PET-OMAD-S (machine-learned potential) predicts that CsRbCd2SbAs (Amm2) has a formation energy per atom of -0.4 eV atom⁻¹. GGA-PBEsol predicts that SrCa4MgSe6 (C2/m) has a formation energy per atom of -1.9 eV atom⁻¹. vdW-DF-C09 gives Bi2Ir2O7 (Fd-3m) (remark: doubtful: it includes the strain energy of another functional's geometry) a formation energy per atom of -1.3 eV atom⁻¹. GGA-PBEsol gives BaMgYTaO6 (F-43m) a formation energy per atom of -3.0 eV atom⁻¹.